Zr3Te(110) slab in P4/mmm, 7.8 Å thin film; r2SCAN; work function: 3.7 eV
PuBr3-type neodymium(III) bromide, sheet, 1L; rVV10+SOC; electron affinity: 6.2 eV
CsMnInCl6 in P312, (11-20) surface, 9.8 Å film; optB88-vdW (remark: doubtful: it includes the strain energy of another functional's geometry); surface energy: 0.3 J/m²
Ti4Ru(11-20) slab in R-3m, 8.8 Å thin film; HSE06 (remark: doubtful: it includes the strain energy of another functional's geometry); surface energy: 2.3 J/m²